compound & space group & case & theory & remark & result \\
\hline
substitutional copper (Cu_In) near the interface in an amorphous HfO2-on-In3GaZn2O8 stack, both layers amorphous & - & 0.6 Å into the amorphous In3GaZn2O8 from interface 2, at a site bonded to 6 O & r2SCAN & one site in one model; the glass itself may hold the carrier; includes a wider rearrangement of the stack; involves a charge at which the stack's own anions bond to each other; a broken-symmetry spin state & (+2/+1) charge transition level above the a-In3GaZn2O8 VBM 0.38 eV \\
gas-phase ion-pair formation e⁻ + BMe2(NiPr2) → BMe2⁻ + NiPr2⁺ (rearranged) + e⁻ & - & - & PBE0-D3(BJ)//ωB97X-D3(BJ) & not checked against measurements & 0 K thermochemical limit for the reaction 9.66 eV \\
diffusion of the interstitial C along the coincidence interface of tetragonal MoSi2(110) with β-Si3N4(0001) & - & matched at 3:1 surface cells, rotated by 29.9°, Si3N4 strained by 3.1% and 2.8% & RPBE & the same calculation in r2SCAN missed its lab check; an idealized interface & defect segregation energy with respect to bulk MoSi2 (negative = bound) -4.38 eV \\
diamond cubic silicon & #227 & substitutional Ga impurity next to a substitutional Pt impurity (Ga_Si–Pt_Si), charge 0, spin 1/2, about Cs symmetry, nucleus: Si with 4 Si at 2.35 to 2.36 Å, 5.99 Å from the atom with the most spin, mean of 2 alike & DD-PBE0 on HSE06 geometries & - & site spin magnetisation (Voronoi-cell integration) 0.019 electrons \\
(101) face of alpha-cristobalite SiO2 carrying 4.9 hydroxyls per square nanometre as single silanols & - & C atom (in C3H7O2V; bonded to H, O and 2 C) of the adsorbed product of the step O-VO(OiPr)2* + H → O-VO(OiPr)* + iPrOH (earlier: VO(OiPr)3 binds at O-H and loses OiPr as iPrOH), coverage 0.61 per nm² & r²SCAN+rVV10 & the product may have lower forms & carbon–hydrogen bond length 1.10 angstrom; carbon–oxygen bond length 1.43 angstrom; interatomic distance between bonded C atoms 1.52 angstrom; vertical distance above the highest heavy atom of the adsorbate-free surface 2.0 angstrom \\
amorphous phase of InGaZnO4 (270 K/ps quench) & - & Zn atom (bonded to 4 O; 2.98 Å from the defect) at an O vacancy with one H 2.7 Å away (charge -1; as H on metal; the missing O was bonded to 1 In, 1 Ga and 1 Zn; the metals nearest to the vacant site are In at 1.3 Å, Ga at 1.6 Å, Zn at 2.7 Å, In at 3.1 Å and Ga at 3.4 Å) & HSE06 on r²SCAN geometries & such values missed their lab check; a learned potential made the glass; metals trap two of the electrons, and in HSE06 such forms are almost never as stable as charge +1 & ⁶⁷Zn quadrupole coupling C_Q (eQV_zz/h) -24.0 MHz \\
α-alumina & - & Tc substitutional on Al (Tc_Al), charge +2, spin 1, about C1 symmetry & PBEsol on HSE06 geometries & - & total spin population on the Al atoms 0.06 electrons; total spin population on the O atoms 0.52 electrons; total spin population on the Tc atoms 1.42 electrons \\
cubic titanium carbide & - & Nb substitutional on Ti (Nb_Ti) & PBEsol & not checked against measurements & V_rel 2.5 Å³; biaxial strain coefficient of the formation energy, (001) plane, tensile strain positive -64 meV/%; formation energy change per unit tensile strain under [100] uniaxial stress -26 meV/% \\
amorphous Ga-Zn oxide (Ga:Zn = 1:1) & - & O atom (bonded to 1 Ga and 2 Zn; 3.44 Å from the defect) at an O vacancy holding one H (charge +1; as H on metal; the missing O was bonded to 1 Ga and 3 Zn; nearest metals Zn at 1.9 Å, Zn at 1.9 Å, Ga at 2.0 Å, Zn at 2.4 Å and Zn at 3.7 Å) & r2SCAN & such values missed their lab check; a learned potential made the glass & ¹⁷O quadrupole coupling constant (C_Q) 5.33 MHz; quadrupolar asymmetry parameter ηQ 0.62 \\
shorted capacitor of polar (Pca21) Hf0.5Zr0.5O2 (001) on Ti-ended TiN(111) and under RuAl(110) & - & 8 cation planes thick, ordered alloy, rock-salt TiN and CsCl-type RuAl strained to fit the film, abrupt single-domain model, polarization counted from cubic fluorite & LDA on r²SCAN+rVV10 geometries & not checked against measurements & polarisation-induced change in mean electron barrier Δφn (both interfaces, up state minus down state) 0.42 eV; energy difference between the two polarisation directions (upward minus downward) -0.63 J/m2 \\
beta-gallium oxide & - & Li substitutional on Ga next to a Si substitutional on Ga (Li_Ga–Si_Ga), charge +1, spin 1, on the Ga site with 4 O at a mean 1.84 Å and the Ga site with 4 O at a mean 1.84 Å, about C1 symmetry, nucleus: O with 2 Ga at 1.90 to 2.01 Å and 1 Li at 1.95 Å, 2.95 Å from the atom with the most spin & HSE06 & - & ¹⁷O A-tensor eigenvalue of smallest magnitude 33.0 MHz; ¹⁷O HFC principal value Aii (second largest in magnitude) 33.6 MHz; ¹⁷O HFC principal value Aii (greatest in magnitude) -157 MHz; core contribution to the ¹⁷O Fermi contact term 54.3 MHz \\
the aqueous oxidation of the Ga-P bond of Ga(OH)2(H2O)-PH2 (a cluster model of GaP) by Cl2 & - & 3 further explicit waters, etchant at 1 mol/L, multistep oxidation & ωB97M-V/SMD//B3LYP-D4 & this method missed its lab check; in ωB97M-V/SMD it lies below a neighboring minimum, so is no barrier from that side; includes the metal's uptake of water; the metal may hold too few waters & ΔG‡(TS2) with respect to the separated reactants for Ga–P bond scission at 25 °C -228.1 kJ mol⁻¹ \\
amorphous Ga-Zn oxide (Ga:Zn = 1:2) & - & Zn atom (neighbours O at 1.91, 1.98 and 2.08 Å; H at 1.63 Å; nearest metal Zn at 2.73 Å; 1.63 Å from the defect) at interstitial H (charge -1; as H on metal; nearest metals Zn at 1.6 Å, Zn at 1.7 Å, Zn at 2.0 Å, Zn at 2.7 Å and Zn at 3.4 Å) & LAK ΔSCF on r²SCAN geometries & not checked against measurements; a learned potential made the glass; usually not the lowest form at this charge; without the cell's charged background, about 0.2 eV higher per unit of positive charge & Zn 2p core-level shift (CLS) from the mean Zn binding energy in the pristine film -0.01 eV \\
polar orthorhombic Hf0.5Zr0.5O2 (space group Pca2_1) with 3.12% of the cations replaced by Si and 3.12% by Ce & - & stress-free, one quasi-random Hf15Zr15SiCeO64 cell, uniform polarization reversal with the polar and spacer layers swapping roles & r²SCAN+rVV10 & this method missed its lab check; another path to the same state is lower; real films switch at far lower fields & intrinsic coercive field from the maximum slope of the switching path, forward 12.9 MV/cm; theoretical intrinsic coercivity from the steepest slope of the polarization-reversal path, backward 14.1 MV/cm \\
interstitial hydrogen near the interface between amorphous La2O3 and the underlying amorphous SiO2 & - & 1.6 Å into the amorphous La2O3 from interface 1, bonded to 1 La + 1 O at charge +1, bonded to 3 La at charge -1 & HSE06 & one site in one model; not converged with the cell's size; its depth differs with its charge; this method missed its lab check; includes rebonding & mass-weighted structural difference between the equilibrium geometries in charge states +1 and -1 18.5 amu^½ Å \\
CaMgSi2O6 with an amorphous structure & - & reaction Mg-O + NH3 → Mg-NH2 + H-O of one molecule with one Mg-O bond, at one 2.01 Å bond picked for a low transition state, with the attacked Mg bonded to 4 O, and the leaving O to 1 Si, 2 Mg and 1 Ca at angles of 87°, 113° and 126° to the bond & r²SCAN on r²SCAN+rVV10 geometries & the same calculation in r2SCAN+rVV10 missed its lab check on reaction energies; a learned potential made the glass; other bonds change too; the search is unsure in glasses with a metal & ΔE_rxn (vs. free molecule + empty glass, negative = favourable) 0.55 eV \\
amorphous mixed oxide of indium, gallium and zinc in the atomic proportions 5:1:3 & - & O atom (bonded to 3 In and 1 Ga; 3.31 Å from the defect) at interstitial H (charge -1; as H on metal; nearest metals Zn at 1.7 Å, Zn at 1.9 Å, In at 2.3 Å, Ga at 2.4 Å and Zn at 3.1 Å) & r2SCAN & such values missed their lab check; a learned potential made the glass; usually not the lowest form at this charge & ¹⁷O quadrupole coupling constant (C_Q) 4.70 MHz; quadrupolar asymmetry parameter ηQ 0.39 \\
zinc interstitial in amorphous ZrSiO4 & - & charge +2, Fermi level at mid-gap, mean over cells' lowest sites & PBEsol on r²SCAN geometries & not checked against measurements; a learned potential made the glass & incorporation energy with respect to bulk Zn -0.62 eV; formation energy with μ_Zn set to the energy of an isolated Zn atom -2.20 eV \\
ferroelectric orthorhombic hafnium oxide & - & Ta substitutional on Hf next to an Y substitutional on Hf (Ta_Hf–Y_Hf), in its lowest form at each charge & HSE06 & the supercell may bias an open shell's anisotropy; not checked against measurements & rate of change of the formation energy with equibiaxial tensile strain in (001), charge +1, Fermi level at the top of the valence band -61 meV/%; rate of change of formation energy with axial tensile strain, stress applied along [100] only, charge +1, electron chemical potential at the valence band maximum -5 meV/% \\
tetragonal perovskite barium titanate & - & vanadium substitutional on Ti & HSE06 & the perfect host is probably unstable at 0 K & nearest-neighbour V–O distance, charge state +1 1.69 angstrom; distance of the V atom from the lattice site, charge +1 0.10 angstrom; nearest-neighbour V–O distance, charge state 0 1.69 angstrom; distance of the V atom from the lattice site, charge 0 0.01 angstrom; nearest-neighbour V–O distance, charge state -1 1.91 angstrom; distance of the V atom from the lattice site, charge -1 0.05 angstrom \\
oxygen vacancy point defect in non-crystalline SnO2 & - & - & HSE06 & a learned potential made the glass; not checked against measurements & inter-site standard deviation of the lowest single-step vacancy migration energy, charge +2 0.43 eV \\
decomposition of NH3* to NH2* + H* over Mo(321) in the presence of coadsorbed cyclopentadienyl (Cp) at 2.4 nm⁻² & - & 1.67 nm² cell & rev-vdW-DF2 & this method missed its lab check on clean surfaces' barriers; the layer has a lower arrangement that the search missed; the clean surface's cell may differ in width & transition-state destabilisation relative to the clean surface, both energies referenced to the gas (positive = less stable) 0.54 eV \\
diffusion of the pair of substitutional Sb and a vacancy on Si sites along the coincidence interface of tetragonal MoSi2(110) with Ti-terminated TiN(111) & - & matched at 4:9 surface cells, rotated by 0.1°, TiN strained by 0.9% and 0.6% & PBEsol & the same calculation in r2SCAN missed its lab check; an idealized interface & migration barrier along [-111] 2.55 eV; migration energy barrier for the in-plane direction perpendicular to [-111] 2.55 eV; migration barrier along the easiest direction, referenced to bulk 1.57 eV; migration barrier in the easiest direction minus the bulk's, plus the segregation energy 0.27 eV \\
4H-silicon carbide & #186 & Ru substitutional on Si (Ru_Si), 4H polytype, charge -1, spin 1/2, on the hexagonal site of Si, about Cs symmetry, nucleus: Si with 4 C at 1.87 to 1.90 Å, 3.09 Å from the atom with the most spin, mean of 2 alike & HSE06 & - & site spin magnetisation (Voronoi-cell integration) 0.008 electrons; integrated s spin density inside the atomic PAW sphere 0.001 electrons; site-projected net spin of p character (PAW sphere) 0.002 electrons \\